DFT results

formula; symmetry; case; method; result
Cu2SnTe3; Imm2; +0.5% biaxial strain in the (010) plane; optB88-vdW; volume 30.7 Å³/atom
Sn5Ge3O8; No. 99; -; HSE06@PBE; calculated smallest direct gap 2.069 eV